Formula, Space group, System, Method, Remark, Result
GaBr2I, C2/m, at 1 GPa, HSE06+BSE, -, ground-state direct-exciton binding energy 1.118 eV; E_opt (first bright exciton) 3.128 eV; 589 nm refractive index with excitonic contributions included 2.173
Ga5P3As2, Cm, -, r²SCAN, without LO-TO splitting, top zone-centre optical mode 373 cm-1
ScRhAu2, P4/mmm, uniaxial [110] strain of +1.5%, DFT-LDA, -, calculated energy band gap 0.0 eV
MnSnF6, R-3, -, BLYP, not the ground state, magnetic moment 0.6 μ_B/atom